DFT results

[DFT-r2SCAN] Al2Au2Y (space group I4/mmm), neutral missing Y atom, 25-atom cell, from the pure elements: formation enthalpy = 3.92 eV
[SCAN] HfBi2SrS5O (space group P1) (remark: doubtful: it includes the strain energy of another functional's geometry): mixing energy relative to SrBi2HfO6 and SrBi2HfS6 in the R3 structure = -16.44 meV per atom
[DFT-HSE06] wolframite-type TaScO4, Ta-site Re, 1 in 4: calculated widest band gap in the vicinity of the Fermi level = 2.001 eV, calculated energy of the lowest unoccupied state relative to the highest occupied state = 1.801 eV, total magnetization of the cell = 2 Bohr magnetons
[vdW-DF-C09] TiZr2N (space group Immm), (010) slab, 6.1 Å film (remark: doubtful: it includes the strain energy of another functional's geometry): surface energy γ = 2.26 J m⁻²